First-principles data

## OH-terminated α-cristobalite SiO2(101) with 4.9 single Si-OH groups per nm², band of the bend of SH bonded to Mo (one mode per cell) at the reacting site after the step O-MoOCl3* + H2S → O-MoOCl2(SH)* + HCl (earlier: MoOCl4 binds at O-H and loses Cl as HCl), in-plane cell area of 1.6 nm²
r²SCAN+rVV10 results
remark: not checked against measurements; the product may have lower forms; less sure, as it couples to atoms that were held
integrated IR absorption intensity per cell, polarised along the surface normal: 1.9 km/mol

## hydroxylated (-111) face of monoclinic-phase HfO2 with singly coordinated OH at 2.3 nm⁻² and bridging OH at 2.3 nm⁻², loss peak (mostly the O-H stretch of OH bonded to Hf) in the infrared difference spectrum (after less before, reacting groups only, field normal to the surface, 20 cm-1 line width) of the step OH* + MeSO3H → O3SMe* + H2O, in-plane cell area of 1.3 nm²
r²SCAN+rVV10 results
remark: such values missed their lab check in r2SCAN+rVV10; the product may have lower forms
harm. freq.: 3809 cm^-1